Calculated properties

formula & symmetry & case & functional & electron work function [eV] \\
\hline
BaPd2As2 & P4/mmm & (100) surface, ending in half a plane of PdAs2 over BaPd & r²SCAN & 4.4 \\
niobium arsenide (10$\bar{1}$1) surface & P$\bar{6}$m2 & outermost layer Nb, subsurface As & r²SCAN & 3.7 \\
Rh$_{3}$PtGe$_{4}$ (001) surface & Pm & outermost layer Ge, subsurface Rh, Rh, Ge, Ge and Rh & r²SCAN & 4.5 \\
CoNiSi & Pnma & (100) surface, ending in Co over Ni & r²SCAN & 4.4 \\
TaV2O6 & P42/mnm & (100) surface, ending in 3 O over TaV2 & r²SCAN & 5.9 \\
ErMn4Al8 & I4/mmm & (101) surface, ending in Al over Al and Mn2Al2 & r²SCAN & 4.4 \\
MnFe3Si4 & R3 & (10-11) surface, ending in Fe over Si & r²SCAN & 4.4 \\
GdTiO$_{3}$ (010) surface & Pnma & outermost layer GdO, subsurface O & r²SCAN & 3.1 \\